Crystal  System  Method  Average length of the stretching bonds [Å]
α-cristobalite SiO2(101) surface with 4.9 single silanol groups per nm²  band of the Hf-O stretch of OH bonded to Hf (mixed with the bend of OH bonded to Hf; the 3rd highest in wavenumber of 3 such; 2 modes per cell) at the reacting site before the step Hf-O-H* + GaMe3 → Hf-O-GaMe2* + CH4 (earlier: HfCl4 binds at O-H and loses Cl as HCl, then H2O replaces the grafted group's Cl with OH, releasing HCl (three times)), 1.6 nm² per periodic cell  PBEsol  2.028